Computed values

ZnO in #186, As replacing O at a screw-type threading dislocation with a c-type Burgers vector, [0001] Burgers vector, [0001] line, energetically preferred core among those found, defect–defect distance along the line 10.4 Å
functional: r²SCAN
distance from As to its nearest atom (at the core, charge +3): 1.80 Å
Löwdin charge of As (at the core, charge +3): 0.31 e
distance of its best site from the core's centre (charge +3): 0.8 Å
excess Voronoi volume of its best site in the clean core (charge +3): -3.3 %